Simulation summary

Formula, Symmetry, Case, Functional, Remark, Result
BaLaAgS₃, #63, -, SevenNet-l3i5 (machine-learned potential), -, bulk modulus B_0 45 GPa
NaBiHf₂O₆, #44, -1% uniaxial strain along [001], HSE, -, "calculated direct gap E_g,dir 4.511 eV; strain energy 0.749 meV per atom; uniaxial stress (tension positive) -1.750 GPa"
CaAu2In, Fm-3m, -, r²SCAN, -, ΔH_f -0.64 eV atom⁻¹
GaAlAsSb, #26, -, MVS, -, hole conductivity effective mass (directional harmonic mean) 0.275 m₀
ScAlTa2O8, Imm2, -, vdW-DF-cx, doubtful: it includes the strain energy of another functional's geometry, ΔH_f -3.18 eV atom⁻¹
Mg₂HfTiO₆, #146, -1.5% uniaxial strain along [0001], r2SCAN-L, -, strain energy 2.012 meV per atom; uniaxial stress (tension positive) -3.619 GPa
K₄CaSnSe₂Te₂, #6, on the lattice of K4SnPbSe2Te2, GGA-PBEsol, without LO-TO splitting, highest Γ-point phonon frequency 267 cm^-1
PbSnSSe, #160, -, LDA, -, calculated energy gap 0.24 eV
CdHg₄SSeTe₃, #8, -, HSE, -, calculated energy gap 0.00 eV
NiPtF₆, #148, -, GGA-PBEsol, -, lowest optical-branch frequency at the BZ center (negative for an imaginary mode) 150.2 cm^-1
Rb₂MnCl₄Br₂, #139, on the lattice of K2MnCl4Br2, r²SCAN, without LO-TO splitting, highest Γ-point phonon frequency 349 cm^-1
Pb₃Zn₂Se₂Te₃, #160, on the lattice of Hg3Zn2Se2Te3, PET-OMat-S (machine-learned potential), -, lowest optical-branch frequency at the BZ center (negative for an imaginary mode) -38.90 cm^-1
Ga2B5N6P, R3m, -, HSE12s, -, cell volume per atom 8.1 Å3/atom
CN, #58, -, RS-DDH, -, "calculated direct gap E_g,dir 6.302 eV"
Cd₂Zr₃O₈, #12, -1.6% uniaxial strain along [001], PET-MAD-S 1.6 (machine-learned potential), -, strain energy 1.950 meV per atom; uniaxial stress (tension positive) -2.555 GPa
YSeO₃F, #11, -1.5% uniaxial strain along [100], r²SCAN, without LO-TO splitting, highest Γ-point phonon frequency 867 cm^-1
SrCaPd₂Au₈, #44, -, LDA, -, DOS near E_F (about ±0.4 eV) 0.278 states/eV per atom
SiTe, #36, -, r2SCAN+rVV10, -, lattice parameter a 3.839 angstrom; b lattice parameter 14.72 angstrom; cell length c 4.065 angstrom; density ρ 4.500 g/cc; mean nearest-neighbour (NN) spacing 2.454 angstrom
MoW₂, #67, on the lattice of TaW2, HSE, -, DOS near E_F (about ±0.2 eV) 0.347 states/eV per atom
LiGaTe₂, #166, -, r2SCAN+D4, -, ΔH_f -0.52 eV atom⁻¹
Ca₂Ru₄Ge₂AsP, #38, -, PET-MAD-S 1.6 (machine-learned potential), -, transverse acoustic velocity v_T in polycrystalline form 2.897 km s⁻¹; Debye temperature from elastic wave velocities 368.8 K
Sn3Si6C, Imm2, +2% biaxial strain in the (001) plane, HSE12s, -, cell volume per atom 22.1 Å3/atom
MgAs2O6, P-31m, "-2.4% uniaxial strain along [11-20], other dimensions held", HSE, without LO-TO splitting, highest Γ-point phonon frequency 791 cm^-1
InBNP, R3m, at 5 GPa, PET-OMAD-S (machine-learned potential), -, lowest optical-branch frequency at the BZ center (negative for an imaginary mode) 133.6 cm^-1
AsN₂F₅, #71, -, rVV10, doubtful, hole conductivity effective mass (directional harmonic mean) 4.143 m₀
Ca₂HfZrSbP₃, #6, +0.5% biaxial strain in the (001) plane, GGA-PBEsol, -, lowest optical-branch frequency at the BZ center (negative for an imaginary mode) 82.87 cm^-1
Ag2ZnGeSe4, I-42m, -, GGA-PBEsol, -, ΔH_f -0.26 eV atom⁻¹
Y2Ni2Sn, Immm, -, GGA-PBEsol, -, DOS near E_F (about ±0.2 eV) 0.739 states/eV per atom; direction-averaged Drude plasma frequency 3.658 eV; ρ × λ (directional average) 15.03 10⁻¹⁶ Ω m²
InGa₂AlSb₄, #111, -1% biaxial strain in the (001) plane, GGA-PBEsol, -, cell volume per atom 29.8 Å3/atom
BaSrHgP₂, #36, -, LDA, -, "calculated direct gap E_g,dir 0.296 eV"
Sr₂LaRuO₆, #148, -, MACE-MPA-0 (machine-learned potential), not the ground state, ΔH_f -2.52 eV atom⁻¹
Hg₂SiGePAs₃, #1, -, PET-OMat-S (machine-learned potential), -, bulk modulus B_0 57 GPa